Calculated properties

Q: What does B3LYP-D4/C-PCM with no outer waters give for the aqueous species Sn(NH3)2(OH)(H2O)⁺ (distorted seesaw, singlet)?
A: The shortest bond length from Sn to ammonia is 2.347 Å, the longest bond length from Sn to ammonia is 2.384 Å, the Sn–OH bond length is 2.087 angstrom and the distance between tin and the coordinated water oxygen is 2.786 angstrom.